Relaxed structures from a DFT study of N on O's site near the interface of SiO2 on Si(001)

They can include metastable forms and reference structures, such as a clean host or a free molecule. Learned potentials proposed many of the starting structures, and made any amorphous part.

A periodic cell (H6NO85Si166, charge -1), relaxed in r2SCAN:
258
Lattice="12.1738 0 0 0 12.1738 0 -0.3008 0.1299 29.8115" pbc="T T T"
O 5.999 6.081 0.093
O 3.815 1.416 0.249
Si 7.241 10.696 0.243
O 10.938 10.302 0.256
Si 2.467 8.951 0.383
Si 2.273 0.925 0.565
Si 4.508 5.569 0.624
Si 11.703 7.759 0.572
Si 5.301 1.962 0.691
Si 11.896 3.912 0.68
Si 7.498 6.612 0.657
Si 9.568 3.153 0.818
O 9.877 12.113 1.456
Si 7.293 8.721 1.726
Si 2.374 10.988 1.677
Si 6.248 0.099 1.786
Si 3.552 7.371 1.798
Si 11.005 9.621 1.767
Si 1.122 2.472 1.926
Si 12.093 5.914 1.901
Si 8.46 4.907 1.977
Si 4.843 3.77 2.07
Si 9.706 1.345 2.269
Si 5.418 8.103 3.12
Si 4.283 11.588 3.057
Si 1.77 6.673 3.206
Si 9.111 9.224 3.159
Si 0.57 10.448 3.156
Si 2.932 3.177 3.292
Si 10.266 5.586 3.331
Si 7.8 0.761 3.424
Si 6.676 4.329 3.386
Si 11.613 1.861 3.462
Si 3.596 1.243 4.503
Si 1.164 8.58 4.517
Si 6.044 6.262 4.565
Si 9.674 7.443 4.628
Si 4.814 9.845 4.57
Si 8.473 11.012 4.604
Si 10.906 3.75 4.688
Si 2.383 4.965 4.688
Si -0.01 12.158 4.696
Si 7.205 2.537 4.783
Si 2.984 9.192 5.925
Si 1.828 0.642 5.98
Si 5.342 1.878 6.006
Si 0.554 4.359 6.037
Si 4.243 5.591 5.976
Si 7.853 6.808 5.987
Si 11.533 8.011 5.959
Si 6.643 10.406 5.97
Si 10.286 11.598 6.004
Si 9.087 3.117 6.054
Si 6.016 0.054 7.347
Si 1.182 2.491 7.338
Si 4.795 3.735 7.346
Si 3.607 7.396 7.345
Si 2.398 10.997 7.346
Si 9.696 1.267 7.368
Si 8.457 4.965 7.366
Si -0.054 6.191 7.363
Si 7.24 8.6 7.376
Si 10.904 9.793 7.378
Si 7.849 0.675 8.709
Si 11.527 1.889 8.713
Si 2.984 3.125 8.719
Si 6.628 4.322 8.721
Si 10.294 5.562 8.723
Si 1.782 6.773 8.717
Si 5.425 7.974 8.743
Si 9.073 9.182 8.747
Si 0.561 10.424 8.723
Si 4.204 11.604 8.725
Si -0.049 0.083 10.091
Si 3.591 1.282 10.07
Si 7.256 2.501 10.086
Si 10.922 3.725 10.08
Si 2.391 4.941 10.093
Si 6.013 6.128 10.116
Si 9.663 7.341 10.118
Si 1.152 8.586 10.076
Si 4.811 9.797 10.102
Si 8.459 11.033 10.083
Si 5.418 1.88 11.433
Si 9.088 3.13 11.447
Si 11.505 7.957 11.446
Si 2.975 9.164 11.438
Si 10.285 11.657 11.442
Si 1.772 0.688 11.463
Si 0.587 4.308 11.458
Si 4.192 5.526 11.508
Si 7.843 6.708 11.497
Si 6.635 10.43 11.452
Si 6.019 0.084 12.825
Si 9.7 1.326 12.816
Si 4.825 3.666 12.847
Si -0.013 6.129 12.806
Si 7.21 8.578 12.778
Si 10.855 9.796 12.762
Si 2.353 10.988 12.765
Si 1.206 2.508 12.88
Si 8.474 4.887 12.909
Si 3.553 7.369 12.858
Si 9.009 9.225 14.115
Si 0.521 10.344 14.095
Si 4.159 11.582 14.133
Si 7.852 0.775 14.172
Si 11.519 1.923 14.212
Si 10.382 5.53 14.191
Si 5.402 8 14.167
Si 3.064 3.035 14.288
Si 6.607 4.245 14.275
Si 1.754 6.708 14.261
Si 9.73 7.423 15.432
Si 8.385 11.085 15.448
Si -0.083 12.171 15.429
Si 6.009 6.179 15.491
Si 4.791 9.806 15.549
Si 3.599 1.125 15.64
Si 2.511 4.899 15.628
Si 1.064 8.557 15.571
Si 10.959 3.73 15.652
Si 7.176 2.423 15.77
Si 7.967 6.61 16.671
Si 10.301 11.441 16.735
Si 1.784 0.124 16.832
Si 2.849 9.37 16.823
Si 6.451 10.947 16.792
Si 8.932 3.58 16.91
Si 11.257 8.455 16.902
Si 5.543 1.074 17.02
Si 0.708 4.31 16.995
Si 4.331 5.595 17.008
O 8.36 5.099 17.177
O 10.76 9.96 17.275
O 2.342 10.839 17.332
H 4.819 4.373 17.72
O 0.418 5.761 17.676
H 10.061 0.148 17.909
O 7.851 7.648 17.927
O 1.266 0.756 18.245
O 3.088 8.444 18.168
O 6.885 10.175 18.19
O 1.052 3.337 18.272
O 9.304 3.104 18.436
O 11.311 7.813 18.405
Si 4.151 7.305 18.657
Si 7.03 8.694 18.839
Si 11.739 6.348 18.915
O 5.541 8.086 18.998
Si 1.563 2.064 19.134
Si 4.613 1.328 19.242
O 10.446 5.427 19.165
O 3.181 2.145 19.351
Si 9.684 4.095 19.672
O 4.347 11.979 19.804
O 3.704 6.648 20.083
O 5.671 2.072 20.222
O 0.498 6.444 20.216
O 7.845 8.842 20.224
O 8.349 4.568 20.423
O 0.727 1.919 20.523
H 2.113 11.002 20.526
O 10.685 3.296 20.621
O 6.026 5.678 20.812
Si 3.444 11.359 21.023
O 8.022 1.443 21.279
Si 11.503 2.118 21.336
O 8.698 11.114 21.331
O 10.569 0.786 21.409
Si 4.635 6.305 21.375
Si 7.238 4.895 21.529
H 2.136 8.511 21.485
Si 6.545 2.004 21.588
Si 8.077 9.652 21.608
O 4.108 10.022 21.653
Si 0.544 6.931 21.752
Si 9.074 0.389 21.923
O 11.348 7.75 22.027
O 1.86 7.811 22.081
O 3.313 0.307 22.179
O 6.683 3.508 22.165
O 5.01 7.645 22.186
O 3.922 5.189 22.299
O 6.635 9.777 22.31
O 9.102 8.91 22.594
Si 5.154 9.2 22.575
O 5.811 1.05 22.678
O 0.598 5.626 22.699
O 7.809 5.83 22.722
O 11.772 2.585 22.863
Si 4.274 1.102 23.208
O 3.817 2.643 23.15
Si 10.385 8.195 23.241
O 9.878 4.389 23.272
O 8.903 0.449 23.545
Si 3.788 4.191 23.568
Si 8.947 5.581 23.847
Si 10.928 3.389 23.996
O 9.842 6.906 24.064
Si 0.97 5.246 24.224
O 4.887 9.39 24.165
O 2.355 4.439 24.259
O 11.238 9.121 24.264
O 11.188 0.14 24.608
O 4.174 0.401 24.663
O 4.958 4.466 24.661
O -0.184 4.278 24.839
Si 9.744 0.818 24.894
O 10.043 2.418 24.94
O 1.627 11.939 24.989
O 1.092 6.608 25.064
O 4.752 7.005 25.068
O 8.303 5.131 25.24
Si 5.38 8.456 25.404
O 7.011 8.446 25.517
Si 0.173 12.09 25.695
Si 4.886 5.59 25.83
Si 3.033 12.232 25.759
Si 11.125 9.331 25.883
O 9.527 9.396 26.117
O 9.127 0.308 26.299
O -0.253 10.666 26.385
Si 1.065 7.33 26.509
O 2.201 8.485 26.516
O 0.297 1.277 26.607
Si 7.982 9.235 26.569
O 2.887 1.361 26.716
Si 7.695 5.09 26.727
O 3.61 5.245 26.735
O 6.214 5.74 26.729
O 11.798 8.064 26.656
O 7.317 10.705 26.7
O 3.289 10.958 26.707
O 4.775 8.904 26.838
O 7.42 3.57 27.154
Si 3.295 9.434 27.238
Si 8.023 11.979 27.44
Si 1.55 1.896 27.475
O 7.038 1.08 27.603
O 1.748 3.517 27.626
O 1.341 6.169 27.624
O 8.711 5.876 27.715
Si 2.454 4.984 27.824
O 8.043 8.418 27.958
Si 7.184 2.51 28.341
Si 8.711 7.158 28.747
O 3.036 9.368 28.83
O 1.305 1.175 28.897
H -0.162 4.261 29.085
H 5.826 10.558 29.104
N 8.322 11.427 29.066
O 5.812 2.697 29.196
O 8.469 2.703 29.304
O 3.18 5.151 29.263
O 10.238 7.492 29.252
Si 9.943 11.908 29.642
O 0.694 8.44 29.763

A periodic cell (H6NO85Si166, charge +1), relaxed in r2SCAN:
258
Lattice="12.1738 0 0 0 12.1738 0 -0.3008 0.1299 29.8115" pbc="T T T"
O 6.027 6.072 0.102
O 3.841 1.429 0.215
Si 11.653 7.896 0.327
Si 2.485 8.986 0.347
Si 7.259 10.638 0.256
Si 2.29 0.982 0.557
Si 4.521 5.562 0.603
Si 7.555 6.527 0.635
Si 5.321 1.972 0.68
Si 11.909 4.029 0.698
Si 9.64 3.015 0.802
O 10.942 9.329 0.786
O 10.236 11.679 1.489
Si 7.362 8.656 1.74
Si 2.378 11.026 1.664
Si 6.249 0.076 1.756
Si 3.55 7.381 1.761
Si 1.159 2.555 1.921
Si 12.01 6.126 1.868
Si 8.482 4.794 1.979
Si 4.855 3.77 2.067
Si 9.841 1.127 2.245
Si 10.788 10.151 2.21
Si 5.424 8.094 3.103
Si 4.288 11.581 3.066
Si 1.756 6.713 3.175
Si 2.961 3.192 3.311
Si 10.246 5.591 3.321
Si 0.662 10.525 3.271
Si 7.857 0.668 3.369
Si 11.678 1.84 3.448
Si 6.685 4.303 3.389
Si 9.002 9.201 3.369
Si 3.621 1.248 4.512
Si 1.172 8.576 4.548
Si 6.058 6.251 4.559
Si 4.823 9.832 4.572
Si 7.267 2.49 4.733
Si 10.92 3.742 4.657
Si 2.377 4.993 4.668
Si 9.676 7.389 4.709
Si 8.425 11.02 4.74
Si 0.035 0.032 4.794
Si 2.998 9.19 5.942
Si 1.886 0.667 6.041
Si 5.393 1.859 5.987
Si 9.111 3.107 6.041
Si 0.568 4.349 6.024
Si 4.244 5.6 5.964
Si 7.833 6.788 6.027
Si 11.546 8.002 5.995
Si 6.591 10.406 6.049
Si 10.302 11.606 6.056
Si 4.822 3.73 7.32
Si 6.003 0.066 7.396
Si 9.71 1.28 7.396
Si 1.205 2.511 7.364
Si 8.463 4.942 7.377
Si -0.043 6.169 7.375
Si 3.619 7.39 7.358
Si 7.237 8.588 7.413
Si 10.914 9.785 7.409
Si 2.416 10.99 7.374
Si 7.858 0.676 8.731
Si 11.546 1.893 8.733
Si 3.019 3.13 8.724
Si 6.634 4.31 8.728
Si 10.301 5.549 8.732
Si 1.795 6.759 8.726
Si 0.575 10.418 8.744
Si 5.425 7.965 8.773
Si 9.078 9.175 8.771
Si 4.204 11.605 8.768
Si -0.038 0.079 10.107
Si 3.593 1.287 10.093
Si 7.259 2.497 10.104
Si 10.934 3.722 10.098
Si 2.415 4.936 10.106
Si 6.022 6.115 10.132
Si 9.672 7.329 10.13
Si 1.163 8.573 10.088
Si 4.819 9.79 10.129
Si 8.467 11.03 10.1
Si 1.776 0.687 11.482
Si 5.424 1.875 11.451
Si 9.096 3.126 11.46
Si 0.605 4.302 11.467
Si 4.206 5.519 11.527
Si 7.852 6.698 11.509
Si 11.515 7.947 11.455
Si 2.981 9.154 11.456
Si 6.645 10.423 11.47
Si 10.294 11.651 11.455
Si 6.025 0.077 12.84
Si 9.705 1.319 12.827
Si 0.001 6.122 12.815
Si 7.219 8.569 12.79
Si 10.862 9.787 12.769
Si 2.358 10.982 12.775
Si 1.212 2.504 12.895
Si 4.834 3.659 12.863
Si 8.484 4.88 12.923
Si 3.563 7.361 12.875
Si 9.018 9.216 14.125
Si 0.526 10.335 14.104
Si 4.165 11.574 14.142
Si 7.859 0.767 14.183
Si 11.524 1.916 14.22
Si 10.395 5.522 14.199
Si 5.413 7.992 14.179
Si 3.071 3.028 14.301
Si 6.617 4.236 14.288
Si 1.762 6.7 14.275
Si 9.738 7.413 15.439
Si -0.081 12.163 15.434
Si 6.017 6.169 15.501
Si 8.392 11.076 15.457
Si 3.604 1.117 15.647
Si 2.518 4.889 15.641
Si 1.067 8.55 15.58
Si 4.798 9.798 15.556
Si 10.969 3.721 15.657
Si 7.182 2.412 15.78
Si 7.976 6.596 16.68
Si 10.307 11.433 16.746
Si 1.786 0.119 16.836
Si 2.853 9.366 16.826
Si 6.457 10.938 16.798
Si 8.944 3.566 16.912
Si 11.26 8.446 16.912
Si 5.547 1.064 17.025
Si 0.715 4.3 17.007
Si 4.337 5.585 17.017
O 8.372 5.085 17.181
O 10.767 9.952 17.279
O 2.348 10.836 17.332
H 4.826 4.363 17.728
O 0.419 5.755 17.675
H 10.065 0.143 17.917
O 7.858 7.636 17.931
O 1.261 0.751 18.244
O 3.09 8.44 18.168
O 6.891 10.163 18.193
O 1.055 3.332 18.286
O 9.328 3.08 18.429
O 11.305 7.799 18.412
Si 4.151 7.3 18.657
Si 7.032 8.681 18.84
Si 11.742 6.336 18.919
O 5.543 8.074 19
Si 1.563 2.053 19.142
Si 4.612 1.31 19.245
O 10.458 5.404 19.177
O 3.181 2.126 19.359
Si 9.691 4.071 19.67
O 4.35 11.96 19.803
O 3.692 6.648 20.081
O 5.673 2.053 20.224
O 0.506 6.439 20.215
O 7.844 8.828 20.228
O 8.34 4.537 20.396
O 0.726 1.9 20.531
H 2.105 10.985 20.507
O 10.675 3.271 20.638
O 6.012 5.651 20.788
Si 3.438 11.326 21.007
O 8.026 1.432 21.29
Si 11.505 2.097 21.344
O 10.57 0.764 21.44
Si 4.629 6.283 21.359
O 8.694 11.097 21.352
Si 7.231 4.876 21.498
H 2.148 8.479 21.475
Si 6.545 1.992 21.588
Si 8.064 9.637 21.61
O 4.091 9.975 21.626
Si 0.535 6.926 21.749
Si 9.069 0.374 21.93
O 11.325 7.725 22.021
O 1.836 7.819 22.098
O 3.318 0.252 22.188
O 6.682 3.499 22.162
O 5.017 7.609 22.19
O 3.907 5.169 22.281
O 6.619 9.766 22.308
O 9.075 8.89 22.612
Si 5.143 9.171 22.552
O 5.813 1.04 22.683
O 0.584 5.623 22.703
O 7.816 5.823 22.678
O 11.779 2.563 22.876
O 3.793 2.614 23.109
Si 4.271 1.081 23.189
Si 10.363 8.168 23.231
O 9.881 4.368 23.258
Si 3.769 4.159 23.533
O 8.885 0.437 23.563
Si 8.938 5.559 23.809
Si 10.933 3.381 23.992
O 9.825 6.883 24.073
O 4.872 9.359 24.15
O 2.344 4.406 24.242
Si 0.969 5.229 24.216
O 11.217 9.099 24.259
O 11.174 0.116 24.62
O 4.938 4.42 24.637
O 4.173 0.415 24.666
O -0.191 4.274 24.845
Si 9.744 0.82 24.884
O 10.05 2.411 24.953
O 1.623 11.931 24.995
O 1.121 6.583 25.071
O 4.761 6.965 25.073
O 8.261 5.08 25.183
Si 5.374 8.425 25.376
O 7.011 8.416 25.486
Si 0.17 12.07 25.692
Si 3.034 12.233 25.749
Si 4.869 5.536 25.805
Si 11.131 9.305 25.867
O 9.534 9.373 26.156
O 9.125 0.315 26.323
O -0.264 10.648 26.391
Si 1.084 7.315 26.502
O 2.212 8.478 26.529
Si 7.979 9.178 26.542
O 0.274 1.246 26.629
O 2.87 1.35 26.728
Si 7.678 5.009 26.667
O 3.587 5.213 26.713
O 6.189 5.628 26.729
O 11.816 8.053 26.65
O 7.317 10.653 26.725
O 3.309 10.958 26.694
O 4.793 8.892 26.82
O 7.472 3.479 27.121
Si 3.318 9.435 27.215
Si 8.006 11.945 27.394
Si 1.533 1.891 27.469
O 1.72 3.511 27.638
O 1.348 6.173 27.646
O 7.011 1 27.687
O 8.691 5.807 27.653
Si 2.448 4.971 27.814
O 8.002 8.368 27.943
Si 7.219 2.471 28.338
Si 8.706 7.088 28.663
O 3.077 9.401 28.82
O 1.28 1.193 28.911
H 5.939 10.476 29.033
H -0.177 4.302 29.085
O 10.271 7.438 29.053
N 8.407 11.406 29.075
O 5.882 2.721 29.224
O 3.201 5.129 29.249
O 8.554 2.602 29.263
Si 10.021 11.793 29.472
O 0.69 8.525 29.684

A periodic cell (H6NO85Si166, charge -1), relaxed in r2SCAN:
258
Lattice="12.1738 0 0 0 12.1738 0 -0.3008 0.1299 29.8115" pbc="T T T"
O 6.035 6.107 0.1
O 3.826 1.384 0.224
Si 11.762 7.532 0.323
Si 9.577 11.246 0.267
Si 2.471 8.938 0.368
Si 2.276 0.918 0.546
Si 4.547 5.566 0.609
Si 7.54 6.661 0.65
Si 5.334 1.875 0.677
Si 7.231 10.604 0.654
Si 11.931 3.93 0.758
O 9.862 0.574 0.865
Si 9.566 3.393 0.924
O 10.833 8.583 1.087
Si 2.307 10.976 1.677
Si 3.54 7.346 1.799
Si 6.124 0.053 1.936
Si 12.126 5.927 1.943
Si 7.223 8.632 1.923
Si 10.64 9.959 1.948
Si 1.133 2.441 1.955
Si 4.872 3.733 2.026
Si 8.434 5.049 2.075
Si 9.654 1.479 2.205
Si 4.168 11.573 3.145
Si 1.774 6.683 3.234
Si 5.343 8.03 3.217
Si 0.473 10.475 3.157
Si 2.952 3.168 3.289
Si 7.805 0.726 3.431
Si 6.652 4.322 3.41
Si 10.282 5.644 3.379
Si 8.972 9.217 3.413
Si 11.58 1.827 3.453
Si 1.109 8.593 4.519
Si 3.548 1.247 4.556
Si 5.988 6.212 4.638
Si 4.75 9.82 4.623
Si 10.888 3.743 4.684
Si 2.373 4.95 4.697
Si 8.386 11.041 4.748
Si 12.123 12.158 4.736
Si 7.211 2.519 4.784
Si 9.661 7.425 4.754
Si 1.782 0.65 6.023
Si 5.333 1.867 6.017
Si 0.534 4.343 6.04
Si 4.198 5.563 6.034
Si 7.808 6.776 6.045
Si 11.527 8.015 6.024
Si 2.919 9.185 5.958
Si 9.073 3.12 6.07
Si 6.551 10.413 6.053
Si 10.257 11.602 6.066
Si 5.96 0.066 7.406
Si 9.672 1.278 7.405
Si 1.144 2.493 7.373
Si 4.771 3.708 7.379
Si 8.429 4.944 7.408
Si -0.068 6.171 7.388
Si 3.558 7.386 7.374
Si 7.2 8.588 7.412
Si 10.881 9.794 7.427
Si 2.357 10.996 7.378
Si 7.821 0.673 8.737
Si 2.957 3.108 8.746
Si 10.273 5.553 8.746
Si 11.496 1.895 8.753
Si 6.599 4.303 8.754
Si 1.752 6.756 8.753
Si 5.383 7.964 8.768
Si 9.04 9.173 8.774
Si 0.533 10.426 8.764
Si 4.155 11.606 8.767
Si -0.076 0.084 10.124
Si 3.55 1.276 10.108
Si 7.229 2.49 10.117
Si 10.896 3.727 10.114
Si 2.37 4.927 10.119
Si 5.983 6.118 10.136
Si 9.637 7.332 10.138
Si 1.123 8.578 10.1
Si 4.781 9.79 10.123
Si 8.432 11.026 10.102
Si 1.739 0.685 11.498
Si 5.39 1.868 11.453
Si 9.06 3.127 11.472
Si 0.566 4.302 11.483
Si 4.168 5.517 11.528
Si 7.815 6.7 11.512
Si 11.478 7.949 11.465
Si 2.947 9.158 11.454
Si 6.609 10.418 11.466
Si 10.257 11.648 11.461
Si 5.994 0.07 12.836
Si 9.675 1.317 12.827
Si -0.035 6.125 12.822
Si 7.188 8.569 12.794
Si 10.83 9.788 12.777
Si 2.329 10.98 12.782
Si 1.181 2.506 12.906
Si 4.805 3.658 12.858
Si 8.445 4.885 12.928
Si 3.53 7.366 12.867
Si 8.99 9.212 14.13
Si 0.497 10.337 14.105
Si 4.14 11.569 14.142
Si 7.828 0.761 14.173
Si 11.492 1.913 14.222
Si 10.359 5.524 14.2
Si 5.376 7.993 14.177
Si 3.051 3.027 14.297
Si 6.578 4.24 14.29
Si 1.735 6.711 14.267
Si 9.719 7.414 15.449
Si -0.103 12.165 15.435
Si 5.979 6.177 15.504
Si 8.37 11.078 15.451
Si 3.59 1.116 15.64
Si 2.505 4.901 15.617
Si 1.047 8.557 15.58
Si 4.775 9.797 15.562
Si 10.928 3.718 15.651
Si 7.149 2.405 15.761
Si 7.946 6.599 16.669
Si 10.281 11.443 16.744
Si 1.774 0.121 16.821
Si 2.832 9.369 16.833
Si 6.443 10.935 16.794
Si 8.894 3.561 16.898
Si 0.692 4.318 16.95
Si 11.246 8.463 16.912
Si 5.537 1.054 17.014
Si 4.306 5.588 17.029
O 8.302 5.074 17.153
O 10.734 9.962 17.283
O 2.325 10.839 17.337
O 0.389 5.781 17.599
H 4.795 4.365 17.735
H 10.035 0.154 17.913
O 7.847 7.632 17.929
O 1.262 0.78 18.219
O 1.066 3.366 18.229
O 3.072 8.443 18.179
O 6.888 10.166 18.19
O 9.244 3.09 18.429
O 11.331 7.83 18.417
Si 4.142 7.313 18.669
Si 7.031 8.684 18.838
Si 11.714 6.331 18.857
O 10.387 5.44 19.025
O 5.538 8.082 18.986
Si 1.592 2.096 19.083
Si 4.617 1.323 19.224
O 3.206 2.171 19.282
Si 9.673 4.118 19.618
O 4.337 11.992 19.809
O 3.703 6.716 20.135
O 5.664 2.091 20.196
O 0.456 6.309 20.168
O 7.841 8.819 20.223
O 8.382 4.606 20.426
O 0.788 1.969 20.482
O 10.746 3.366 20.523
H 2.14 10.98 20.574
O 6.042 5.677 20.787
Si 3.472 11.345 21.05
O 8.042 1.452 21.137
H 2.377 7.98 21.135
O 10.611 0.835 21.225
Si 11.542 2.171 21.237
O 8.732 11.122 21.198
Si 4.684 6.323 21.388
Si 6.577 1.997 21.532
Si 7.254 4.897 21.522
Si 8.121 9.673 21.574
Si 9.128 0.41 21.745
Si 0.52 6.908 21.667
O 4.201 10.033 21.656
O 1.682 8.021 21.8
O 11.267 7.577 22.003
O 6.722 3.493 22.13
O 3.367 0.285 22.219
O 5.065 7.654 22.207
O 3.951 5.212 22.297
O 6.706 9.793 22.331
O 5.881 1.028 22.633
O 0.752 5.647 22.649
O 9.174 8.97 22.553
Si 5.224 9.216 22.597
O 7.772 5.825 22.741
O 11.797 2.648 22.758
O 3.908 2.639 23.099
Si 4.356 1.096 23.203
O 9.927 4.49 23.199
Si 10.388 8.162 23.22
O 9.021 0.488 23.358
Si 3.839 4.177 23.541
Si 10.976 3.469 23.891
Si 8.929 5.588 23.854
O 9.751 6.954 24.104
O 2.404 4.383 24.237
Si 1.061 5.258 24.18
O 11.354 9.053 24.169
O 4.955 9.384 24.19
O 11.348 0.233 24.426
O 5.004 4.467 24.628
O 4.285 0.452 24.689
Si 9.876 0.868 24.684
O 10.1 2.472 24.8
O -0.139 4.331 24.762
O 1.748 11.994 24.934
O 1.221 6.608 25.033
O 4.873 7.004 25.132
O 8.318 5.024 25.225
Si 5.47 8.475 25.444
O 7.089 8.493 25.55
Si 0.263 12.127 25.573
Si 4.933 5.554 25.829
Si 11.224 9.329 25.779
Si 3.122 12.261 25.759
O 9.229 0.336 26.025
O 9.629 9.34 25.972
O -0.172 10.692 26.215
Si 1.159 7.337 26.474
O 2.308 8.475 26.51
O 0.352 1.277 26.551
O -0.266 8.096 26.597
Si 8.14 9.213 26.583
O 2.941 1.366 26.746
Si 7.702 4.869 26.709
O 3.618 5.228 26.688
O 3.344 10.972 26.701
O 6.236 5.548 26.762
O 4.856 8.938 26.874
O 7.574 10.691 26.859
O 7.452 3.321 27.084
Si 3.365 9.454 27.246
Si 8.593 11.879 27.403
Si 1.577 1.895 27.458
O 1.764 3.519 27.624
O 1.382 6.179 27.608
O 8.674 5.631 27.749
Si 2.485 4.981 27.8
O 8.251 8.267 27.886
O 7.599 0.874 27.994
Si 7.386 2.397 28.419
N 9.672 11.272 28.491
Si 8.814 6.973 28.673
O 3.061 9.393 28.836
O 1.284 1.193 28.888
O 10.431 7.091 28.985
O 5.942 2.466 29.196
H -0.148 4.277 29.155
O 3.233 5.159 29.23
H 6.159 10.519 29.21
O 8.545 3.022 29.355
O 0.702 8.424 29.701
